crystal	theory	remark	log10 of the backward rate constant in s⁻¹ (300 °C, per site at unit coverages)
RhCl(PF3)2* + Al* -> Rh(PF3)2* + AlCl* on Rh (100)	harmonic transition-state theory on r2SCAN+rVV10//rev-vdW-DF2	the same calculation in rev-vdW-DF2 missed its lab check on barriers; a ligand is bound by another atom than usual; the barrier may be far too high, as the path may not begin at the reactant's lowest pose	1.9